Mg2Pd2In (P4/mbm)
functional: r2SCAN meta-GGA
shortest Mg–Pd distance: 2.69 angstrom
shortest Pd–In distance: 2.79 angstrom

orthorhombic Ti-Nb-Ir compound Ti₃Nb₂Ir (Cmmm, No. 65)
functional: r2SCAN meta-GGA
ΔHf: -0.36 eV atom⁻¹

cubic Sc-Co compound ScCo₅ (F4̄3m, No. 216)
functional: r2SCAN meta-GGA
unscreened Drude plasma frequency ħω_p: 4.09 eV
lowest plasmon excitation energy: 9.67 eV
−Re(ε)/Im(ε) at a wavelength of 633 nm: 0.33
fraction of incident sunlight absorbed by an opaque specimen: 35 %
T_vis of a 10 nm film: 20 %
average interband ε₂ between 800 and 2500 nm: 52

hexagonal scandium selenide (Sc₂Se) (P6₃/mmc, No. 194)
functional: r2SCAN meta-GGA
shortest Sc–Se distance: 2.74 angstrom

Ba5Zn4Ga (P4/mmm)
functional: r2SCAN meta-GGA
cell volume per atom: 33.8 Å³ per atom

orthorhombic Ti-Pt-Cu compound Ti₃Pt₄Cu (Pmma, No. 51)
functional: r2SCAN meta-GGA
ΔHf: -0.87 eV atom⁻¹

orthorhombic BiCu₂O₆As (Pnma, No. 62)
functional: HSE06 hybrid DFT
calculated energy band gap: 3.59 eV

C9H10N4S2 (P-1)
functional: r2SCAN+rVV10
electron occupation of the 3p subshell per sulfur atom: 3.8
centroid of the occupied S 3p PDOS (E_VBM = 0): -4.13 eV